First-principles data

DFT-r2SCAN predicts that CoNiBeB (F-43m) has a bulk modulus of 252 GPa. DFT-r2SCAN gives ThCr4C4 (I4/m) a bulk modulus of 183 GPa. DFT-r2SCAN predicts that Re2Au5Al2Si2 (I4/mmm) has a bulk modulus of 182 GPa. DFT-r2SCAN predicts that Mn2FeRh3PdIn (Pmn21) has a bulk modulus of 174 GPa.